compound  space group  functional  theoretical widest gap in the density of states around E<sub>F</sub> [eV]  theoretical occupied-unoccupied gap [eV]
trigonal Mo1 S5 Te1 W2  P3m1, No. 156  HISS  0.721  0.721